Computed values

| Crystal | Symmetry | Case | Theory | Remark | Result |
|---|---|---|---|---|---|
| trigonal Cd2HgZnTe4 | #156 | shear strain of +2.25% between the [0001] and [11-20] directions | r²SCAN | - | ΔE vs. the undeformed cell 0.678 meV/atom; shear stress σ_s 0.287 GPa |
| rhombohedral Ca2Ag3Au | #166 | - | PET-OMat-S (machine-learned potential) | - | shear modulus (VRH average) 15.24 GPa; isotropic Young's modulus in the Voigt–Reuss–Hill (VRH) scheme 41.73 GPa; second-order elastic constant C11 82.60 GPa; second-order elastic constant C12 46.06 GPa; second-order elastic constant C13 40.70 GPa; second-order elastic constant C33 64.11 GPa |
| orthorhombic Ca4SeS2Te | #47 | - | r²SCAN | - | atomic volume 26.3 Å^3/atom |
| tetragonal NiPtAl4 | #123 | - | EAM (force field) | - | maximum phonon frequency at Γ (simulation cell) 313.6 cm-1; E_mix (ref. PtAl2 and NiAl2, both Fm-3m) 12.52 meV/atom |
| GaAl2P3 | P3m1 | +1% uniaxial strain along [0001] | GW (G0W0@PBE) | - | calculated band gap 2.14 eV |
| orthorhombic BaCaZn2Ge2 | #44 | - | PBEsol | - | atomic volume 24.1 Å^3/atom |
| rhombohedral InGa4P2As3 | #160 | - | r²SCAN | - | CBM effective mass 0.07 mₑ |
| tetragonal RbAlTe2 | #140 | - | r²SCAN | without LO-TO splitting | highest-frequency Γ mode without LO–TO splitting 344 cm-1 |